Computed values

At the DFT (r2SCAN) level, Ag6SiO4(SeO4) (I41/amd) shows an elastic constant (C11) of 103 GPa, an elastic constant (C12) of 68.4 GPa, an elastic constant (C13) of 71.8 GPa, an elastic constant (C33) of 119 GPa, an elastic constant (C44) of 30.7 GPa and an elastic constant (C66) of 26.5 GPa.
According to DFT (r2SCAN), orthorhombic VMoPt4 (Pmmm, #47) has an elastic constant (C44) of 171 GPa, an elastic constant (C55) of 88.9 GPa and an elastic constant (C66) of 172 GPa.
According to r2SCAN+U, monoclinic K17Fe5O16 (Cm, #8) has an elastic constant (C44) of 19.8 GPa, an elastic constant (C55) of 24.5 GPa, an elastic constant (C66) of 20.1 GPa, an elastic constant (C15) of 3.9 GPa, an elastic constant (C25) of -2.2 GPa and an elastic constant (C35) of -2.6 GPa.
At the r2SCAN+rVV10 level, orthorhombic ordered TlTe0.5S1.5 (Pnma, #62) shows an elastic constant (C44) of 3.0 GPa, an elastic constant (C55) of 7.9 GPa and an elastic constant (C66) of 22.5 GPa.
At the DFT (r2SCAN) level, tetragonal La2Ni4CuP3 (P-4m2, #115) shows an elastic constant (C11) of 226 GPa, an elastic constant (C12) of 79.5 GPa, an elastic constant (C13) of 108 GPa, an elastic constant (C33) of 216 GPa, an elastic constant (C44) of 80.2 GPa and an elastic constant (C66) of 42.2 GPa.
At the r2SCAN+rVV10 level, orthorhombic Y2TeSe2 (Immm, #71) shows an elastic constant (C44) of 10.7 GPa, an elastic constant (C55) of 36.0 GPa and an elastic constant (C66) of 24.1 GPa.
According to DFT (r2SCAN), tetragonal LaCoZnGa2 (P4/mmm, #123) has an elastic constant (C11) of 218 GPa, an elastic constant (C12) of 23.7 GPa, an elastic constant (C13) of 22.0 GPa, an elastic constant (C33) of 218 GPa, an elastic constant (C44) of 31.8 GPa and an elastic constant (C66) of 27.1 GPa.
According to DFT (r2SCAN), tetragonal TiNbWZn (P4mm, #99) has an elastic constant (C11) of 251 GPa, an elastic constant (C12) of 158 GPa, an elastic constant (C13) of 118 GPa, an elastic constant (C33) of 225 GPa, an elastic constant (C44) of 33.0 GPa and an elastic constant (C66) of 55.3 GPa.
At the DFT (r2SCAN) level, NbNiAs2 (Pnma) shows an elastic constant (C11) of 237 GPa, an elastic constant (C12) of 123 GPa, an elastic constant (C13) of 110 GPa, an elastic constant (C22) of 300 GPa, an elastic constant (C23) of 107 GPa and an elastic constant (C33) of 226 GPa.
According to DFT (r2SCAN), hexagonal Nb2Mn3Al (P63/mmc, #194) has an elastic constant (C11) of 254 GPa, an elastic constant (C12) of 36.3 GPa, an elastic constant (C13) of 44.9 GPa, an elastic constant (C33) of 259 GPa and an elastic constant (C44) of 99.2 GPa.
At the r2SCAN+rVV10 level, monoclinic CuZn(OH)3Cl (P21/m, #11) shows an elastic constant (C11) of 106 GPa, an elastic constant (C12) of 43.5 GPa, an elastic constant (C13) of 19.9 GPa, an elastic constant (C22) of 108 GPa, an elastic constant (C23) of 22.4 GPa and an elastic constant (C33) of 56.7 GPa.
At the DFT (r2SCAN) level, tetragonal Ca2Pd5P2 (P4/mmm, #123) shows an elastic constant (C11) of 171 GPa, an elastic constant (C12) of 82.1 GPa, an elastic constant (C13) of 96.8 GPa, an elastic constant (C33) of 178 GPa, an elastic constant (C44) of 62.7 GPa and an elastic constant (C66) of 47.4 GPa.
At the DFT (r2SCAN) level, orthorhombic Hf2ZrFe4Si4 (Immm, #71) shows an elastic constant (C44) of 104 GPa, an elastic constant (C55) of 117 GPa and an elastic constant (C66) of 132 GPa.
According to DFT (r2SCAN), tetragonal Zr2Pt2GaBi (I-42d, #122) has an elastic constant (C11) of 202 GPa, an elastic constant (C12) of 105 GPa, an elastic constant (C13) of 103 GPa, an elastic constant (C33) of 201 GPa, an elastic constant (C44) of 66.7 GPa and an elastic constant (C66) of 66.7 GPa.
At the DFT (r2SCAN) level, monoclinic KGdP4O12 (C2/c, #15) shows an elastic constant (C11) of 89.7 GPa, an elastic constant (C12) of 1.7 GPa, an elastic constant (C13) of 14.1 GPa, an elastic constant (C22) of 61.2 GPa, an elastic constant (C23) of 24.5 GPa and an elastic constant (C33) of 99.5 GPa.
At the DFT (r2SCAN) level, tetragonal ScIn4 (I4/m, #87) (remark: elastically unstable) shows an elastic constant (C16) of -3.2 GPa.